InGaZnO4 in a low-density amorphous state at 4.75 g/cm³, In atom (bonded to 5 O; to 6 O without the defect; 2.23 Å from the defect) at an O vacancy (charge +2; the missing O was bonded to 3 In; nearest metals In at 2.2 Å, In at 2.3 Å, In at 2.6 Å, Ga at 3.3 Å and Zn at 3.7 Å)
functional: LAK on r2SCAN geometries
remark: such values missed their lab check, which had only other elements; a learned potential made the glass; includes a lasting rearrangement of the glass
quadrupole coupling C_Q of ¹¹⁵In: 291 MHz

a-In–Ga–Zn–O with cation ratio In:Ga:Zn = 2:1:2, In atom (bonded to 6 O at 2.08 to 2.37 Å), sample 3, generated by quenching, no defect introduced
functional: r2SCAN
remark: such values missed their lab check, which had only other elements; a learned potential made the glass; the sign means little, as η is near 1
quadrupole coupling C_Q of ¹¹⁵In: 288 MHz
field-gradient asymmetry η: 0.90

amorphous In-Ga-Zn oxide (In:Ga:Zn = 4:2:3), In atom (bonded to 6 O at 2.10 to 2.39 Å), defect-free, quenched sample 4
functional: r2SCAN
remark: such values missed their lab check, which had only other elements; a learned potential made the glass
quadrupole coupling C_Q of ¹¹⁵In: -150 MHz
field-gradient asymmetry η: 0.21

amorphous In-Ga-Zn oxide (In:Ga:Zn = 2:1:1), In atom (neighbours O at 2.12, 2.14, 2.15, 2.19 and 2.35 Å; H at 1.75 Å; nearest metal Ga at 2.97 Å; 1.75 Å from the defect) at interstitial H (charge -1; as H on metal; nearest metals In at 1.8 Å, In at 1.9 Å, Ga at 2.8 Å, In at 3.4 Å and Ga at 3.5 Å)
functional: r2SCAN
remark: such values missed their lab check, which had only other elements; a learned potential made the glass; usually not the lowest form at this charge
quadrupole coupling C_Q of ¹¹⁵In: -218 MHz
field-gradient asymmetry η: 0.32